Calculated properties

orthorhombic FeLi4P2 (Immm, #71) by GGA-PBEsol -> bulk modulus K 15 GPa
orthorhombic titanium triselenide (Cmcm, #63) by r2SCAN meta-GGA (remark: doubtful: it includes the strain energy of another functional's geometry) -> formation energy -0.94 eV/atom